DFT results

According to r2SCAN meta-GGA, a nitrogen atom occupying an oxygen lattice site neighboring a nitrogen atom occupying an oxygen lattice site in monoclinic zirconium dioxide in P21/c, no. 14 (ground-state configuration in each charge state) (remark: the spin is unsure; not checked against measurements) has a relaxation volume (charge +2, Fermi level at the valence band top) of 4.4 Å³ and a relaxation volume (charge +2, Fermi level at the conduction band bottom) of 4.6 Å³.

At the HSE06 hybrid DFT level, a gallium monovacancy neighboring a silicon atom occupying a gallium lattice site in gallium nitride (ground-state configuration in each charge state) (remark: the spin is unsure; not checked against measurements) shows a relaxation volume (charge 0) of -2.5 Å³, a slope of the formation energy with tensile biaxial strain in the (001) plane (charge 0) of 33 meV/%, a slope of the formation energy with tensile strain under uniaxial stress along [100] (charge 0, minimum over orientations) of -20 meV/% and a slope of the formation energy with tensile strain under uniaxial stress along [100] (charge 0, maximum over orientations) of 31 meV/%.

At the r2SCAN meta-GGA level, a sulfur atom occupying an oxygen lattice site neighboring a lutetium atom occupying a hafnium lattice site in monoclinic hafnia in P21/c, no. 14 (ground-state configuration in each charge state) (remark: not checked against measurements) shows a relaxation volume (charge +3, Fermi level at the valence band top) of 10.1 Å³, a relaxation volume (charge +3, Fermi level at the conduction band bottom) of 12.7 Å³, a slope of the formation energy with tensile biaxial strain in the (001) plane (charge +3, Fermi level at the valence band top) of -263 meV/% and a slope of the formation energy with tensile strain under uniaxial stress along [100] (charge +3, Fermi level at the valence band top) of -34 meV/%.

According to r2SCAN meta-GGA, a nitrogen atom occupying a carbon lattice site neighboring a nitrogen atom occupying a carbon lattice site in 4H-silicon carbide in P63mc, no. 186 (ground-state configuration in each charge state) (remark: the pair may not be bound; not checked against measurements) has a relaxation volume (charge +1, Fermi level at the valence band top) of -4.3 Å³, a relaxation volume (charge +1, Fermi level at the conduction band bottom) of -3.9 Å³, a slope of the formation energy with tensile biaxial strain in the (001) plane (charge +1, Fermi level at the valence band top) of 39 meV/%, a slope of the formation energy with tensile strain under uniaxial stress along [100] (charge +1, Fermi level at the valence band top, minimum over orientations) of -5 meV/% and a slope of the formation energy with tensile strain under uniaxial stress along [100] (charge +1, Fermi level at the valence band top, maximum over orientations) of 56 meV/%.

At the r2SCAN meta-GGA level, a silicon atom occupying an aluminum lattice site neighboring a calcium atom occupying an aluminum lattice site in aluminum nitride (ground-state configuration in each charge state) (remark: the spin is unsure; the pair may not be bound; not checked against measurements) shows a relaxation volume (charge +2, Fermi level at the valence band top) of 9.3 Å³, a relaxation volume (charge +2, Fermi level at the conduction band bottom) of 22.8 Å³, a slope of the formation energy with tensile biaxial strain in the (001) plane (charge +2, Fermi level at the valence band top) of -26 meV/%, a slope of the formation energy with tensile strain under uniaxial stress along [100] (charge +2, Fermi level at the valence band top, minimum over orientations) of -33 meV/% and a slope of the formation energy with tensile strain under uniaxial stress along [100] (charge +2, Fermi level at the valence band top, maximum over orientations) of 5 meV/%.

At the HSEsol level, an yttrium atom occupying an aluminum lattice site neighboring a magnesium atom occupying an aluminum lattice site in corundum (aluminum oxide) (ground-state configuration in each charge state) (remark: not checked against measurements) shows a relaxation volume (charge +1, Fermi level at the valence band top) of 18.2 Å³ and a relaxation volume (charge +1, Fermi level at the conduction band bottom) of 26.2 Å³.

According to r2SCAN meta-GGA, Al on C's site next to Sn on C's site in C in Fd-3m (in its lowest form at each charge) has a relaxation volume (charge +1, Fermi level at the valence band top) of 22.7 Å³, a relaxation volume (charge +1, Fermi level at the conduction band bottom) of 23.5 Å³, a slope of the formation energy with tensile biaxial strain in the (001) plane (charge +1, Fermi level at the valence band top) of -1140 meV/%, a slope of the formation energy with tensile strain under uniaxial stress along [110] (charge +1, Fermi level at the valence band top, minimum over orientations) of -707 meV/% and a slope of the formation energy with tensile strain under uniaxial stress along [110] (charge +1, Fermi level at the valence band top, maximum over orientations) of -418 meV/%.

According to DD-r2SCAN, a lanthanum atom occupying a zirconium lattice site neighboring a lanthanum atom occupying a hafnium lattice site in ordered Hf0.5Zr0.5O2 in Pc, no. 7 (ordered alloy, ground-state structure in each charge state) (remark: the pair may not be bound; not checked against measurements) has a relaxation volume (charge -2, Fermi level at the valence band top) of 29.5 Å³, a relaxation volume (charge -2, Fermi level at the conduction band bottom) of 25.2 Å³, a slope of the formation energy with tensile biaxial strain in the (001) plane (charge -2, Fermi level at the valence band top) of -517 meV/% and a slope of the formation energy with tensile strain under uniaxial stress along [100] (charge -2, Fermi level at the valence band top) of -114 meV/%.

At the HSE06 hybrid DFT level, a lithium atom occupying a magnesium lattice site neighboring an aluminum atom occupying a magnesium lattice site in magnesium oxide (ground-state configuration in each charge state) (remark: not checked against measurements) shows a relaxation volume (charge +1, Fermi level at the valence band top) of -3.5 Å³ and a relaxation volume (charge +1, Fermi level at the conduction band bottom) of 6.8 Å³.

According to r2SCAN meta-GGA, Mg on Ga's site next to Te on As's site in zinc-blende GaAs in F-43m (in its lowest form at each charge) has a relaxation volume (charge 0) of 19.1 Å³, a slope of the formation energy with tensile biaxial strain in the (001) plane (charge 0) of -99 meV/%, a slope of the formation energy with tensile strain under uniaxial stress along [110] (charge 0, minimum over orientations) of -56 meV/% and a slope of the formation energy with tensile strain under uniaxial stress along [110] (charge 0, maximum over orientations) of -41 meV/%.

According to HSE06 hybrid DFT, an oxygen monovacancy neighboring a nitrogen atom occupying an oxygen lattice site in zircon-type ZrSiO4 (ground-state configuration in each charge state) (remark: the spin is unsure; the pair may not be bound; not checked against measurements) has a relaxation volume (charge -3, Fermi level at the valence band top) of 6.6 Å³, a relaxation volume (charge -3, Fermi level at the conduction band bottom) of -6.6 Å³, a slope of the formation energy with tensile biaxial strain in the (001) plane (charge -3, Fermi level at the valence band top) of -28 meV/%, a slope of the formation energy with tensile strain under uniaxial stress along [100] (charge -3, Fermi level at the valence band top, minimum over orientations) of -18 meV/% and a slope of the formation energy with tensile strain under uniaxial stress along [100] (charge -3, Fermi level at the valence band top, maximum over orientations) of -9 meV/%.